Computed values

bare C54-TiSi2(001), surface Ti atom (bonded to 8 Si, and to N of the adsorbate; 0.1 Å above the adsorbate-free surface's top heavy atom; one of 2 alike) beside intact adsorbed HfCp(NMe2)3, coverage 0.64 per nm²; RPBE ΔSCF on r2SCAN+rVV10 geometries (remark: its lab check passed, but had no case like this; the thin slab distorts; the surface is metastable, as it has a lower form; partly dissociated, with a bond stretched by over 18%; at best metastable, as a reacted form is lower); core-level Ti 2p3/2 binding-energy shift (relative to the substrate's own line) 0.68 eV
bare TiN(100), surface Ti atom (bonded to H and 5 N; 0.1 Å above the adsorbate-free surface's top heavy atom) beside the adsorbed product of the step MeOH → OMe* + H* (MeOH dissociates at a bond to H), coverage 0.86 per nm²; r2SCAN ΔSCF on r2SCAN+rVV10 geometries (remark: its lab check passed, but had no case like this; the program warned about the relaxation's electronic state; the product may have lower forms); core-level Ti 2p3/2 binding-energy shift (relative to the substrate's own line) 0.31 eV; initial-state part of the Ti 2p3/2 shift (relative to the substrate's own line) 0.24 eV; final-state (screening) part of the Ti 2p3/2 shift (relative to the substrate's own line) 0.07 eV